Calculated properties

## In2FeS4 in I-4, No. 82
DFT-r2SCAN results
maximum site-projected spin moment: 3.417 μ_B